formula	symmetry	method	result
Ag3SbSe2S2	C2	r2SCAN+rVV10	EFG Vzz (S) 16.2 ×10²¹ V/m²; asymmetry parameter η of the S EFG tensor 0.09; S quadrupolar coupling constant CQ (absolute value) 27.3 MHz; highest pure quadrupole resonance frequency of sulfur 13.6 MHz
AmKSe₄	#125	r2SCAN+rVV10	theoretical E_gap 0.00 eV
OsNa₂O₅	#9	DFT-r2SCAN	electron effective mass m* 5.30 m0
PaLi₂SbO₆	#148	r2SCAN shifted to the HSE06 gap	n(E ⊥ c) at 589 nm 1.93; real part of the refractive index for E ∥ c at 589 nm 1.99
Au₃Mn	#59	DFT-r2SCAN	volume per atom 17.0 Å³ per atom
LaSF	P4/nmm	DFT-r2SCAN	energy separation ΔE to the next valence band 0.00 eV
NiPS₄	#2	r2SCAN+rVV10	n(Ni 3d) per atom summed over filled states 8.5; Ni 3d-band center vs. VBM (occupied states) -2.16 eV; n(P 3p) per atom summed over filled states 2.8; n(S 3p) per atom summed over filled states 4.5; S 3p-band center vs. VBM (occupied states) -2.79 eV
Bi₂Ti₈Te	#12	DFT-r2SCAN	elastic constant C44 67.2 GPa; elastic constant C55 58.8 GPa; elastic constant C66 28.4 GPa; elastic constant C15 4.4 GPa; elastic constant C25 13.0 GPa; elastic constant C35 -10.2 GPa